compound & system & theory & remark & result \\
\hline
HfF4(100) & ligand transfer F* + Sn(acac)2 → acac* + SnF(acac), which hands acac to a top Hf atom (originally bonded to 6 F), 1.52 nm² cell & r²SCAN+rVV10 & this method missed its lab check on barriers; a lower path may exist; no saddle was found & barrier height measured from the adsorbed state 0.64 eV \\
α-cristobalite SiO2(101) with a single-silanol density of 4.9 nm⁻² & reaction O-InMe2* + MeNH2 → O-InMe(NHMe)* + CH4 (co-reactant's ligand exchange; following O-H* + InMe3 → O-InMe2* + CH4; the grafted In is bonded to one O and one OH of the surface), periodic cell with a 1.63 nm² cross section & r²SCAN+rVV10 & this method missed its lab check on barriers & intrinsic activation energy (adsorbed state to transition state) 1.13 eV; TS energy relative to isolated reactants 0.08 eV \\
adsorbate-free InP(110) & etch step COF2(g) → COF (on 1 P) + F (on 1 In) (COF2 breaking its C-F bond), lateral cell area of 1.47 nm² & RPBE//r²SCAN+rVV10 & not checked against measurements; the path starts from an adduct; the saddle covers only a later part of the step & barrier height measured from the adsorbed state 0.03 eV; transition state energy with respect to the separated reactants 0.11 eV; effective barrier, defined as the largest rise from any state to a later state 0.11 eV \\
Si(100)-(2×1) with H-Si-Si-H surface dimers & reaction Si-H* + Cu(hfac)2 → Si-Cu(hfac)* + Hhfac (ligand exchange on a hydrogen-ended surface), 1.18 nm² slab cell & rev-vdW-DF2//r²SCAN+rVV10 & not checked against measurements; crowded by its periodic images & ΔE‡ (from the adsorbed state) 1.00 eV; ETS relative to separated reactants 0.27 eV; backward barrier from the adsorbed products 0.66 eV \\
Ge(110), with one H on each top Ge atom & etch step Br2(g) → Br (on a further H) + Br (on the site's own Ge and its neighbour Ge), with the surface's Ge-Ge (the named bond) and Ge-Ge and Ge-H parted, which frees HBr (the first reaction of Br2 near the Ge-Ge back bond of (*Ge)(*GeH)GeBr2; once the site has reacted with 1 HBr), 1.36 nm² cell & r²SCAN+rVV10 & this method missed its lab check on barriers; a lower path may exist; another bond may react more easily & barrier height measured from the adsorbed state 0.45 eV; transition state energy with respect to the separated reactants -0.05 eV; activation barrier in the reverse direction 0.76 eV \\
(100) surface of Si0.5Ge0.5 whose dimers each carry OH on silicon and H on germanium, on alternate sides of the row & etch step (*Ge)(*GeH)(*Si)Si(OH) + HF(g) + HF(g) → (*Ge)(*Si)SiF(OH) + *GeH2 + HF(g) (HF breaking the Si-Ge dimer bond, with a second HF as the proton's relay), central Si, starting bonds to O/Si/Ge/Ge = 1.66/2.36/2.40/2.46 Å, dissociation of the 2.46 Å bond, 1.22 nm² per cell & r²SCAN+rVV10 & this method missed its lab check on barriers; a higher saddle may lie on the way; one random arrangement of the alloy & barrier height ΔE‡ above the adsorbed pre-reaction complex 1.54 eV \\
β-phase Si3N4(0001) with surface densities of 6.0 nm⁻² for fluorine and 6.0 nm⁻² for NH & ligand transfer F* + SiHCl(CH3)2 → Cl* + SiHF(CH3)2, which hands Cl to a top Si atom (originally bonded to 3 N and 1 F), lateral cell area of 1.50 nm² & rev-vdW-DF2//r²SCAN+rVV10 & r2SCAN+rVV10 missed its lab check on barriers & barrier height measured from the adsorbed state 2.19 eV; transition state energy with respect to the separated reactants 1.75 eV; backward barrier from the adsorbed product state 1.93 eV; overall activation energy with desorption included, taken as the largest climb from any state to a later one 2.19 eV \\
unmodified (001) face of monoclinic-phase ZrO2 & etch step PF3(g) → F (on 2 Zr) + PF2 (on 1 O and 1 Zr), with the surface's Zr-O parted (PF3 breaking its P-F bond), lateral cell area of 1.07 nm² & HSE06-D3(BJ)//r²SCAN+rVV10 & not checked against measurements; the surface is metastable, as it has a lower form & barrier height measured from the adsorbed state 0.04 eV; transition state energy with respect to the separated reactants -0.70 eV; activation barrier in the reverse direction 2.51 eV; effective barrier, defined as the largest rise from any state to a later state 0.04 eV \\